DFT results

| Formula | Space group | Case | Functional | Remark | Electron effective mass [m_e] |
|---|---|---|---|---|---|
| K3SbTe4 | R3c | -2.4% uniaxial strain along [11-20], other dimensions held | GGA-PBE | - | 0.44 |
| GeS4Sb2 | R3m | - | r²SCAN+rVV10 | doubtful: the gap is so narrow that the bands may be inverted | 0.28 |
| LN-type O3SnZn | - | - | GGA-PBEsol | - | 0.18 |
| potassium bismuth titanium oxide (KBiTi2O6) | Fm-3m | at 8 GPa | revPBE | - | 0.29 |
| ordered In0.5Al1.5O3 | Cm | +0.5% biaxial strain in the (001) plane | PW91 | - | 0.34 |
| ordered Mg0.2Zn0.8S | R3m | +3% biaxial strain in the (0001) plane | GGA-PBE | - | 0.18 |
| InAlPAs | Pm | - | GGA-PBEsol | - | 0.09 |
| thallium sodium iodide (TlNaI2) | P4/mmm | - | GGA-PBEsol | - | 0.43 |
| AsGa6P5 | C222 | - | WC | doubtful | 0.15 |
| NaNbSe2 | P63/mmc | -1.2% biaxial strain in the (0001) plane | GGA-PBE | - | 0.48 |
| GeHf2O6 | C222 | -1% biaxial strain in the (100) plane | r²SCAN | - | 0.63 |
| O6Pb2SiZr | Amm2 | - | GGA-PBEsol | - | 0.28 |
| O4SiTi | I41md | - | PBEsol+U | - | 2.38 |
| alpha-cristobalite-like CO2 | - | -2.4% biaxial strain in the (001) plane | PBEsol+D3 | - | 1.02 |
| indium aluminum oxide (InAlO3) | C2/m | +3% uniaxial strain along [001] | GGA-PBEsol | - | 0.28 |
| YAlO3 | I4/mcm | - | GGA-PBEsol | - | 0.63 |
| indium aluminum gallium selenide (In3Al2GaSe6) | - | 2D slab | GGA-PBEsol | - | 0.19 |
| yttrium lead niobium oxide (YPb2NbO6) | P4/mmm | - | r²SCAN | doubtful | 0.51 |
| GeO6Si2 | C222 | - | GGA-PBEsol | - | 0.53 |
| ordered Rb0.5Li0.5TaO3 | Fm-3m | at 5 GPa | AM05 | - | 0.38 |
| FH3MgZn | Amm2 | - | GGA-PBEsol | - | 0.37 |
| AlAs2Ga2P | I-4m2 | - | PBE+D3(BJ) | - | 0.08 |
| BaGeHgSe4 | Ama2 | - | GGA-PBEsol | - | 0.47 |
| ordered Sc0.8In0.2N | R-3m | - | SCAN | - | 0.41 |